First-principles data

At the r²SCAN level, AuTaZn (space group P4/nmm) shows an imaginary dielectric function ε2 (interband only) at 3 eV of 16 and an imaginary dielectric function ε2 (interband only) at 5 eV of 8.7.
At the r²SCAN level, Sc5Ni4Au (space group P4/mmm) shows an imaginary dielectric function ε2 (interband only) at 0.5 eV of 17, an imaginary dielectric function ε2 (interband only) at 0.75 eV of 17, an imaginary dielectric function ε2 (interband only) at 1 eV of 13, an imaginary dielectric function ε2 (interband only) at 1.25 eV of 8.1, an imaginary dielectric function ε2 (interband only) at 1.5 eV of 6.0 and an imaginary dielectric function ε2 (interband only) at 2 eV of 6.0.
At the r²SCAN level, ZrAuZn (space group Immm) shows an imaginary dielectric function ε2 (interband only) at 0.5 eV of 46, an imaginary dielectric function ε2 (interband only) at 0.75 eV of 30, an imaginary dielectric function ε2 (interband only) at 1 eV of 31, an imaginary dielectric function ε2 (interband only) at 1.25 eV of 34, an imaginary dielectric function ε2 (interband only) at 1.5 eV of 31 and an imaginary dielectric function ε2 (interband only) at 2 eV of 25.
According to r²SCAN, CuRh5W4 (space group Pmmm) has an imaginary dielectric function ε2 (interband only) at 3 eV of 23 and an imaginary dielectric function ε2 (interband only) at 5 eV of 12.
According to r²SCAN, CuMg5Pd4 (space group P4/mmm) has an imaginary dielectric function ε2 (interband only) at 3 eV of 6.4 and an imaginary dielectric function ε2 (interband only) at 5 eV of 3.8.
At the r²SCAN level, AuIn2Rh2 (space group P4/mbm) shows an imaginary dielectric function ε2 (interband only) at 3 eV of 9.5 and an imaginary dielectric function ε2 (interband only) at 5 eV of 10.
At the r²SCAN level, InLa3Mg2 (space group P4/mmm) shows an imaginary dielectric function ε2 (interband only) at 3 eV of 11 and an imaginary dielectric function ε2 (interband only) at 5 eV of 5.0.
At the r²SCAN level, Ca2NiAl3 (space group P63/mmc) shows an imaginary dielectric function ε2 (interband only) at 3 eV of 12 and an imaginary dielectric function ε2 (interband only) at 5 eV of 5.7.
At the r²SCAN level, Ag3CuSc4 (space group P4/mmm) shows an imaginary dielectric function ε2 (interband only) at 0.5 eV of 76, an imaginary dielectric function ε2 (interband only) at 0.75 eV of 22, an imaginary dielectric function ε2 (interband only) at 1 eV of 8.8, an imaginary dielectric function ε2 (interband only) at 1.25 eV of 7.8, an imaginary dielectric function ε2 (interband only) at 1.5 eV of 7.0 and an imaginary dielectric function ε2 (interband only) at 2 eV of 6.3.
At the r²SCAN level, NiCu4Zn3 (space group Immm) shows an imaginary dielectric function ε2 (interband only) at 0.5 eV of 81, an imaginary dielectric function ε2 (interband only) at 0.75 eV of 39, an imaginary dielectric function ε2 (interband only) at 1 eV of 29, an imaginary dielectric function ε2 (interband only) at 1.25 eV of 21, an imaginary dielectric function ε2 (interband only) at 1.5 eV of 14 and an imaginary dielectric function ε2 (interband only) at 2 eV of 12.
According to r²SCAN, Ca2Ga5Zn3 (space group Ibam) has an imaginary dielectric function ε2 (interband only) at 0.5 eV of 35, an imaginary dielectric function ε2 (interband only) at 0.75 eV of 22, an imaginary dielectric function ε2 (interband only) at 1 eV of 19, an imaginary dielectric function ε2 (interband only) at 1.25 eV of 14, an imaginary dielectric function ε2 (interband only) at 1.5 eV of 21 and an imaginary dielectric function ε2 (interband only) at 2 eV of 27.
At the r²SCAN level, CuSnY2 (space group Amm2) shows an imaginary dielectric function ε2 (interband only) at 0.5 eV of 36, an imaginary dielectric function ε2 (interband only) at 0.75 eV of 29, an imaginary dielectric function ε2 (interband only) at 1 eV of 23, an imaginary dielectric function ε2 (interband only) at 1.25 eV of 23, an imaginary dielectric function ε2 (interband only) at 1.5 eV of 16 and an imaginary dielectric function ε2 (interband only) at 2 eV of 15.
At the r²SCAN level, Au3La (space group Fm-3m) shows an imaginary dielectric function ε2 (interband only) at 0.5 eV of 58, an imaginary dielectric function ε2 (interband only) at 0.75 eV of 37, an imaginary dielectric function ε2 (interband only) at 1 eV of 30, an imaginary dielectric function ε2 (interband only) at 1.25 eV of 38, an imaginary dielectric function ε2 (interband only) at 1.5 eV of 40 and an imaginary dielectric function ε2 (interband only) at 2 eV of 14.
At the r²SCAN level, Ta2RuB2 (space group P4/mbm) shows an imaginary dielectric function ε2 (interband only) at 0.5 eV of 50, an imaginary dielectric function ε2 (interband only) at 0.75 eV of 48, an imaginary dielectric function ε2 (interband only) at 1 eV of 41, an imaginary dielectric function ε2 (interband only) at 1.25 eV of 29, an imaginary dielectric function ε2 (interband only) at 1.5 eV of 32 and an imaginary dielectric function ε2 (interband only) at 2 eV of 21.
According to r²SCAN, Ca2CuGe3 (space group P6/mmm) has an imaginary dielectric function ε2 (interband only) at 3 eV of 14 and an imaginary dielectric function ε2 (interband only) at 5 eV of 7.1.
At the r²SCAN level, Sc3Ru3Sn2Si (space group P-62m) shows an imaginary dielectric function ε2 (interband only) at 0.5 eV of 3.4, an imaginary dielectric function ε2 (interband only) at 0.75 eV of 8.7, an imaginary dielectric function ε2 (interband only) at 1 eV of 24, an imaginary dielectric function ε2 (interband only) at 1.25 eV of 24, an imaginary dielectric function ε2 (interband only) at 1.5 eV of 27 and an imaginary dielectric function ε2 (interband only) at 2 eV of 17.
At the r²SCAN level, Y2WIr3 (space group P63/mmc) shows an imaginary dielectric function ε2 (interband only) at 0.5 eV of 53, an imaginary dielectric function ε2 (interband only) at 0.75 eV of 16, an imaginary dielectric function ε2 (interband only) at 1 eV of 18, an imaginary dielectric function ε2 (interband only) at 1.25 eV of 26, an imaginary dielectric function ε2 (interband only) at 1.5 eV of 28 and an imaginary dielectric function ε2 (interband only) at 2 eV of 22.
According to r²SCAN, Ge3Sc (space group Pm-3m) has an imaginary dielectric function ε2 (interband only) at 0.5 eV of 95, an imaginary dielectric function ε2 (interband only) at 0.75 eV of 43, an imaginary dielectric function ε2 (interband only) at 1 eV of 36, an imaginary dielectric function ε2 (interband only) at 1.25 eV of 50, an imaginary dielectric function ε2 (interband only) at 1.5 eV of 43 and an imaginary dielectric function ε2 (interband only) at 2 eV of 29.
According to r²SCAN, Mo2NbTa8 (space group C2/m) has an imaginary dielectric function ε2 (interband only) at 0.5 eV of 109, an imaginary dielectric function ε2 (interband only) at 0.75 eV of 59, an imaginary dielectric function ε2 (interband only) at 1 eV of 27, an imaginary dielectric function ε2 (interband only) at 1.25 eV of 18, an imaginary dielectric function ε2 (interband only) at 1.5 eV of 15 and an imaginary dielectric function ε2 (interband only) at 2 eV of 17.
According to r²SCAN, PdSnY (space group Pnma) has an imaginary dielectric function ε2 (interband only) at 3 eV of 10 and an imaginary dielectric function ε2 (interband only) at 5 eV of 7.8.
According to r²SCAN, CaMg5Sr2 (space group I4/mmm) has an imaginary dielectric function ε2 (interband only) at 0.5 eV of 65, an imaginary dielectric function ε2 (interband only) at 0.75 eV of 29, an imaginary dielectric function ε2 (interband only) at 1 eV of 22, an imaginary dielectric function ε2 (interband only) at 1.25 eV of 22, an imaginary dielectric function ε2 (interband only) at 1.5 eV of 16 and an imaginary dielectric function ε2 (interband only) at 2 eV of 11.
According to r²SCAN, Cu2Hf3In3 (space group P-62m) has an imaginary dielectric function ε2 (interband only) at 0.5 eV of 59, an imaginary dielectric function ε2 (interband only) at 0.75 eV of 24, an imaginary dielectric function ε2 (interband only) at 1 eV of 25, an imaginary dielectric function ε2 (interband only) at 1.25 eV of 34, an imaginary dielectric function ε2 (interband only) at 1.5 eV of 38 and an imaginary dielectric function ε2 (interband only) at 2 eV of 22.
According to r²SCAN, Pt6Cu2B (space group Fm-3m) has an imaginary dielectric function ε2 (interband only) at 3 eV of 9.4 and an imaginary dielectric function ε2 (interband only) at 5 eV of 6.2.
At the r²SCAN level, Am2O2Se (space group P-3m1) shows an imaginary dielectric function ε2 (interband only) at 0.5 eV of 15, an imaginary dielectric function ε2 (interband only) at 0.75 eV of 10, an imaginary dielectric function ε2 (interband only) at 1 eV of 10, an imaginary dielectric function ε2 (interband only) at 1.25 eV of 4.8, an imaginary dielectric function ε2 (interband only) at 1.5 eV of 3.5 and an imaginary dielectric function ε2 (interband only) at 2 eV of 0.08.
According to r²SCAN, AgGaLa (space group Pmma) has an imaginary dielectric function ε2 (interband only) at 0.5 eV of 47, an imaginary dielectric function ε2 (interband only) at 0.75 eV of 33, an imaginary dielectric function ε2 (interband only) at 1 eV of 23, an imaginary dielectric function ε2 (interband only) at 1.25 eV of 22, an imaginary dielectric function ε2 (interband only) at 1.5 eV of 19 and an imaginary dielectric function ε2 (interband only) at 2 eV of 15.
At the r²SCAN level, AlAu4P10 (space group R3m) shows an imaginary dielectric function ε2 (interband only) at 3 eV of 14 and an imaginary dielectric function ε2 (interband only) at 5 eV of 12.
At the r²SCAN+rVV10 level, Ca3Cu2Sn2P4 (space group P-3m1) shows an imaginary dielectric function ε2 (interband only) at 3 eV of 16 and an imaginary dielectric function ε2 (interband only) at 5 eV of 8.8.
At the r²SCAN level, Yb4Ge3Si (space group Pmm2) shows an imaginary dielectric function ε2 (interband only) at 3 eV of 11 and an imaginary dielectric function ε2 (interband only) at 5 eV of 9.4.
At the r²SCAN level, ordered TaW0.75Mo0.25 (space group Pmmm) shows an imaginary dielectric function ε2 (interband only) at 0.5 eV of 29, an imaginary dielectric function ε2 (interband only) at 0.75 eV of 23, an imaginary dielectric function ε2 (interband only) at 1 eV of 23, an imaginary dielectric function ε2 (interband only) at 1.25 eV of 23, an imaginary dielectric function ε2 (interband only) at 1.5 eV of 24 and an imaginary dielectric function ε2 (interband only) at 2 eV of 14.
At the r²SCAN level, Ag5Hf (space group C2/m) shows an imaginary dielectric function ε2 (interband only) at 3 eV of 14 and an imaginary dielectric function ε2 (interband only) at 5 eV of 5.4.
According to r²SCAN, MoNi6Al (space group P4/mmm) has an imaginary dielectric function ε2 (interband only) at 3 eV of 16 and an imaginary dielectric function ε2 (interband only) at 5 eV of 6.8.
At the r²SCAN level, MgSi2 (space group R-3m) shows an imaginary dielectric function ε2 (interband only) at 0.5 eV of 0.18, an imaginary dielectric function ε2 (interband only) at 0.75 eV of 0.67, an imaginary dielectric function ε2 (interband only) at 1 eV of 1.6, an imaginary dielectric function ε2 (interband only) at 1.25 eV of 3.6, an imaginary dielectric function ε2 (interband only) at 1.5 eV of 6.1 and an imaginary dielectric function ε2 (interband only) at 2 eV of 6.2.